CdAlAsS in R3m
functional: PET-OMAD-S (machine-learned potential)
shear modulus (Hill average): 25.84 GPa
Young's modulus (Hill average): 68.29 GPa
elastic constant C11: 101.9 GPa
elastic constant C12: 44.57 GPa
elastic constant C13: 40.33 GPa
elastic constant C33: 118.9 GPa

MgCd₃SeTe₃ in P3m1
functional: LAK
formation energy: -0.75 eV per atom

Sr₆Bi₃IBr₂ in C2/m
functional: MACE-MPA-0 (machine-learned potential)
volume: 40.2 Å³ per atom

Hg3ZnS3Te in R3m
functional: r2SCAN
lattice constant a: 8.351 Å
lattice constant c: 10.50 Å
density: 6.997 g/cm³
mean distance to the nearest neighbour: 2.452 Å
mean distance from S to its 4 nearest neighbours: 2.543 Å